When the H-N pair (H_i–N_O) in monoclinic HfO2 (space group P2_1/c) is calculated with HSE06, the total magnetic moment in charge state +2 is 0 μB, the total magnetic moment in charge state 0 is 0 μB and the total magnetic moment in charge state -2 is 0 μB.